Simulation summary

Within HSE06 fit to orders, Ti4V2O11 [P-1] (transition: Curie) is found to have a Curie-Weiss temperature from HSE06 energy mapping of -129 K.